Calculated properties

compound & symmetry & system & method & remark & result \\
\hline
In4Se3S & - & Sb substituting for Se (site 3 of 3) in a sheet, 1 in 12 & DFT-HSE06 & doubtful & ionization potential 6.30 eV \\
TaNb₂O₆ & P4₂/mnm & (001) face, 13.1-Å-thick slab & DFT-r2SCAN & - & work function 3.15 eV \\